r2SCAN+U run on Ni3PtO2(BO3)2 (C2/m) finished: Weiss temperature = -16 K
r²SCAN run on Li2PtAu5 (I4/mmm, No. 139) finished: Li-site field-gradient asymmetry parameter = 0.09, Pt-site V_zz = -9.68 ×10²¹ V/m², Pt-site field-gradient asymmetry parameter = 0.00
r²SCAN run on Ti2PdAu (P4/mmm, No. 123) finished: Au-site V_zz = -17.0 ×10²¹ V/m², Au-site field-gradient asymmetry parameter = 0.00, unsigned quadrupole coupling constant (QCC) of Au = 225 MHz, highest nuclear quadrupole resonance frequency of gold = 113 MHz
r2SCAN+SOC run on In4Se3 (Pnnm), holes (remark: The undoped crystal's own electrons and holes change the coefficient by 10 μV/K or more up to 10¹⁸ per cm³ at 600 K and up to 10¹⁹ at 900 K, and the second set's often at heavier doping and lower temperature too. Those values, of which some even have their sign reversed, hang on the gap, and on giving electrons and holes the same relaxation time. r2SCAN usually makes a gap too narrow. HSE06 gives these bands a gap of 0.59 eV) finished: Seebeck coefficient at 300 K and a carrier concentration of 1e+21 cm⁻³ = 11 μV K⁻¹
r2SCAN with HSE06 band edges run on K2Zn(H2P2O7)2·2H2O (P-1, No. 2), H_i, Δμ at the growth limit of lowest defect ΔH_f finished: formation energy E_f of the defect with charge -1 for a Fermi level at the top of the valence band = 5.91 eV
r2SCAN+SOC run on SrLaAuS3 (Cmcm, No. 63) finished: intrinsic Seebeck coefficient at 900 K with DOS scattering = -1039 μV K⁻¹
r²SCAN run on Zr3NiIr2Zn2Al (Amm2, No. 38) finished: Ir-site V_zz = 34.6 ×10²¹ V/m², Ir-site field-gradient asymmetry parameter = 0.15
r²SCAN run on Sr2Ag2Au (C2/m, No. 12), Mössbauer signal from 197Au nuclei finished: Au quadrupole splitting = 1.70 mm/s, Au-site V_zz = 15.7 ×10²¹ V/m², Au-site field-gradient asymmetry parameter = 0.37
r²SCAN run on SrIr2Sn2 (I4/mmm, No. 139) finished: unsigned quadrupole coupling constant (QCC) of Ir = 120 MHz, highest nuclear quadrupole resonance frequency of iridium = 59.8 MHz
r2SCAN+rVV10 run on CsAgOsBr6 (P312, No. 149) finished: Os-site V_zz = -34.4 ×10²¹ V/m², Os-site field-gradient asymmetry parameter = 0.00, unsigned quadrupole coupling constant (QCC) of Os = 714 MHz, highest nuclear quadrupole resonance frequency of osmium = 357 MHz, Br-site field-gradient asymmetry parameter = 0.36
HSE run on 2H-MoS2 (P63/mmc), interstitial H next to interstitial H finished: E_bind (isolated defects minus complex) for E_F at the VBM = 0.38 eV
r²SCAN run on Y10Ga3Sb3 (P-62m) finished: number of electrons per f.u. not assigned to any atom = 0.32
r2SCAN+SOC run on MnFePd6 (P4/mmm) finished: magnetocrystalline anisotropy coefficient = -0.097 MJ/m³, MAE = -0.035 meV per magnetic atom
HSE run on rhombohedral LaAlO3 (R-3c, No. 167), Hf_Al–Hf_Al center (remark: the host may rearrange around Hf_Al–Hf_Al(-1); shallow levels aren't counted) finished: most negative stable charge state = -1 e
r2SCAN+SOC run on CoPt5Bi (P4/mmm) finished: magnetocrystalline anisotropy coefficient = -1.13 MJ/m³, MAE = -0.85 meV per magnetic atom
r²SCAN run on Mn0.5Zn0.5S (F-43m, No. 216), disordered solid solution finished: total spin moment per atom = 0.00 μB per atom
r2SCAN with HSE06 band edges run on Ga3AlO6 (P-1), Mg on Ga's site, site 2i at 0.08 0.32 0.19, in the growth that favours it most (remark: further charges may be stable) finished: energy of defect formation with the Fermi level at the gap centre = 0.91 eV
r²SCAN run on MgSc2Nb3N6 (C2/m) finished: light transmittance τ_v of a 10 nm layer = 44 %
r²SCAN run on Ba3GdRu2O9 (P63/mmc, No. 194) finished: mean-field estimate of the ordering temperature = 413 K, Weiss temperature = -18 K
r2SCAN+rVV10 run on Cs3AcNp2Te6 (C2/m, No. 12) finished: average net Bader charge per Cs atom = 0.76 e, average net Bader charge per Ac atom = 1.91 e, average net Bader charge per Np atom = 1.70 e, average net Bader charge per Te atom = -1.26 e
r²SCAN run on TiMoCrMn (F-43m, No. 216) finished: bulk-to-shear modulus ratio = 3.02
r²SCAN run on Ta4FePt (P4/mcc, No. 124) finished: Pt-site V_zz = -10.0 ×10²¹ V/m², Pt-site field-gradient asymmetry parameter = 0.00
r²SCAN run on Cu2ZnSiTe3S (Cm, No. 8) finished: S rms displacement from equilibrium along a, ⟨u_a²⟩^(1/2), at 298 K = 0.094 Å, square root of the b-axis mean-square displacement of S at 298 K = 0.099 Å, rms vibrational amplitude of sulfur in the c direction at 298 K = 0.090 Å
vdW-DF2 run on TiNiSb (F-43m, No. 216) finished: magnetic moment per atom = 0.00 μB per atom
r2SCAN+SOC run on Ra2MnSi2O7 (P-421m, No. 113) finished: Mn orbital moment for magnetization along the c axis = 0.002 μB, Mn orbital moment for magnetization along the a axis = 0.001 μB
r²SCAN run on La4MgIn (C2/m, No. 12) finished: unsigned quadrupole coupling constant (QCC) of In = 123 MHz, highest nuclear quadrupole resonance frequency of indium = 19.3 MHz
r²SCAN run on Y2RuAuGa4 (Amm2) finished: unsigned quadrupole coupling constant (QCC) of Au = 260 MHz, highest nuclear quadrupole resonance frequency of gold = 132 MHz
r2SCAN+rVV10 with HSE06 band edges run on NbAs(001) [I41md] on top of LiF(100) [Fm-3m] (remark: this method failed a lab check: a barrier's change between two metals on one substrate) finished: electron Schottky barrier = 7.00 eV, hole Schottky barrier = 4.85 eV
r2SCAN+rVV10 run on CeAuSb2 (P4/nmm, No. 129) finished: Au-site V_zz = -4.17 ×10²¹ V/m², Au-site field-gradient asymmetry parameter = 0.15, unsigned quadrupole coupling constant (QCC) of Au = 55.1 MHz, highest nuclear quadrupole resonance frequency of gold = 27.7 MHz
vdW-DF-cx run on MgCu2 (Fd-3m, No. 227) finished: longitudinal sound speed c_l = 5.05 km s⁻¹, transverse sound speed c_T = 2.61 km s⁻¹, Debye temperature = 358 K; vs expt.: Debye temperature = 332 K (C15)
r2SCAN+SOC run on PbSb2Te4 (R-3m), electrons (remark: The undoped crystal's own electrons and holes change the coefficient by 10 μV/K or more up to 10¹⁸ per cm³ at 300 K, up to 10¹⁹ at 600 K and up to 10²⁰ at 900 K, and the second set's often at heavier doping and lower temperature too. Those values, of which some even have their sign reversed, hang on the gap, and on giving electrons and holes the same relaxation time. r2SCAN can close a real gap. HSE06 gives these bands a gap of 0.12 eV) finished: (PF/τ)_max (300 K) = 21 ×10¹⁰ W/(m K² s), (PF/τ)_max (600 K) = 62 ×10¹⁰ W/(m K² s), (PF/τ)_max (900 K) = 99 ×10¹⁰ W/(m K² s)
GW (G₀W₀@r2SCAN) run on Ba2CuO2Br (R-3m, No. 166) finished: computed minimum direct band gap = 4.26 eV, computed E_g (with SOC) = 4.25 eV, computed SOC-corrected minimum direct gap = 4.25 eV